Simulation summary

## TaZn2Ga (space group P4/mmm)
r2SCAN meta-GGA results
net magnetization: 0.0 μB/atom

## Sn3W2O9 (space group P63/m), element: O
HSE06, with a core hole results
spread of O 1s binding energies across sites (HSE06): 0.53 eV